First-principles data

| crystal | symmetry | system | functional | remark | result |
|---|---|---|---|---|---|
| sinoite (N2OSi2) | - | complex formed by silicon-site aluminum and silicon-site phosphorus (Al_{Si}–P_{Si}), charge +1, spin 1/2, about C1 symmetry, nucleus: Si with 1 O at 1.62 Å and 3 N at 1.70 to 1.76 Å, 1.76 Å from the atom with the most spin | HSE | the isotropic part lacks core polarization | ²⁹Si principal hyperfine coupling constant (smallest in magnitude) 25.0 MHz; middle principal silicon-29 HFC value by magnitude 25.1 MHz; ²⁹Si principal hyperfine coupling constant of largest magnitude 25.6 MHz |
| amorphous mixed oxide of indium, gallium and zinc in the atomic proportions 2:1:3 | - | O atom (bonded to 3 In and 2 Zn; 2.71 Å from the defect) at an O vacancy (charge 0; the missing O was bonded to 1 In and 3 Zn; nearest metals In at 1.4 Å, Zn at 1.9 Å, Zn at 2.0 Å, Zn at 2.2 Å and Zn at 3.2 Å) | LAK on r2SCAN geometries | such values missed their lab check; a learned potential made the glass | ¹⁷O QCC (C_Q) -2.10 MHz |
| N5Ta4 | I4/m | interstitial molybdenum (Mo_{i}) diffusion | RPBE on r2SCAN geometries | not checked against measurements | Em (3D) 4.67 eV; formation energy of the highest transition state for Mo migration, referenced to bulk Mo 6.90 eV |
| Ge(111):H (1 H per top Ge) | - | etch step (*Ge)GeF3 + HF(g) + HF(g) → *GeH + GeF4(g) + HF(g) (HF breaking the last Ge-Ge back bond, with a second HF as the proton's relay; once the site has reacted with 2 HF), 1.25 nm² cell | r2SCAN+rVV10 | - | zero-point vibrational energy (ZPVE) correction to the coadsorption energy of the two unreacted molecules 0.16 eV |